First-principles data

cubic SiO₂ (space group I-43m) by derived from the RPA on the volume (on r²SCAN's orbitals) => density (RPA) 1.74 g/cc; vs lab value: SiO2 (amorphous, fused quartz): density 2200 kg/m³ (298 K)
orthorhombic ScSi (space group Immm) by derived from the RPA on the volume (on r²SCAN's orbitals) => density (RPA) 3.24 g/cc; vs lab value: ScSi (CrB type, Cmcm): density 3.36 g/cm³
orthorhombic BeSi₂O₅ (space group Aem2) by derived from the RPA on the volume (on r²SCAN's orbitals) => density (RPA) 2.60 g/cc
orthorhombic Mg₄Si₂O₇(OH)₂·H₂O (space group Imm2) by derived from the RPA on the volume (on r²SCAN's orbitals) => density (RPA) 2.27 g/cc
tetragonal Li₂MgHfO₄ (space group I-4m2) by derived from the RPA on the volume (on r²SCAN's orbitals) => density (RPA) 5.97 g/cc
Pd3H2 (space group Immm) by derived from the RPA on the volume (on r²SCAN's orbitals) => density (RPA) 10.84 g/cc